DFT-LDA run on VFeRhPt (space group Pmmm), at 12 GPa finished: density of states within about 0.2 eV of the Fermi level = 0.704 states/eV per atom, mean Fermi velocity = 3.745 10⁵ m/s, largest spin moment on one atom = 0.000 μB
r2SCAN meta-GGA run on Cr₄CP₃ (space group C2) finished: volume = 11 Å³ per atom
HSE06 hybrid DFT run on rubidium telluride Rb₂Te₅ (space group C2/m) finished: volume = 41 Å³ per atom
r2SCAN meta-GGA run on TaMnCoAl (space group F-43m), +0.8% biaxial strain in the (110) plane finished: energy relative to the unstrained cell = 2.366 meV/atom, mean in-plane stress, positive in tension = 3.638 GPa